Simulation summary

Task: estimate the LAK on r²SCAN geometries result for ZnTe (F-43m) with Na on 1.56% of the Zn sites (2.8×10²⁰ cm⁻³) (periodic array of neutral dopants, at the undoped r2SCAN+rVV10 lattice, no spin-orbit coupling) (remark: not checked against measurements).
Answer: band velocity at the Fermi surface normalized to the undoped band's (corrected for the dopant array's band folding) 0.90, unfolded-band spectral weight at k_F 88 %, Na contribution to the band at the Fermi level 0.2 % and replaced-atom character of the undoped band at the Fermi surface 0.3 %

Task: estimate the TASK on r²SCAN geometries result for wz-CdSe (P6_3mc) with Br substituting on 6.25% of the Se sites, 1.1×10²¹ cm⁻³ (non-SOC calculation, ordered array of charge-neutral dopants, undoped r2SCAN+rVV10 cell parameters) (remark: not checked against measurements).
Answer: band velocity at the Fermi surface normalized to the undoped band's (corrected for the dopant array's band folding) 0.98, unfolded-band spectral weight at k_F 94 %, Br contribution to the band at the Fermi level 3.2 % and replaced-atom character of the undoped band at the Fermi surface 3.0 %